silicon (Si), substitutional thallium dopant (TlSi), defect charge of -1
functional: PBEsol
d_Tl–Si (4 nearest Si): 2.51 Å
Tl–Si bond-stretching force constant (4 nearest Si neighbours): 7.0 eV/Å²